Tl2Ga2Se3Te (R3m), +2.4% biaxial strain in the (0001) plane / r2SCAN+D3(BJ) / out-of-plane strain normal to (0001) -1.845 %